formula  space group  case  theory  remark  result
CsMoO3  Pm-3m, no. 221  -  PBE  doubtful  density of states within about 0.2 eV of the Fermi energy 0.236 states/eV per atom
NbRuN2Br2  P-6m2, no. 187  -  PBEsol  -  density of states within about 0.2 eV of the Fermi energy 0.621 states/eV per atom; spin polarization near the Fermi level -34.60 %; largest local spin magnetic moment μ_spin 2.605 Bohr magnetons
MgAl  R-3m, no. 166  under uniaxial strain of +1% in the [1-100] direction  PET-OMat-S (machine-learned potential)  -  energy difference ΔE with respect to the unstrained lattice 0.436 meV/atom; σ (uniaxial, tension positive) 0.747 GPa
LuMn2AlAs  I4mm, no. 107  -  PBEsol  -  density of states within about 0.2 eV of the Fermi energy 0.603 states/eV per atom; spin polarization near the Fermi level -14.85 %; largest local spin magnetic moment μ_spin 2.008 Bohr magnetons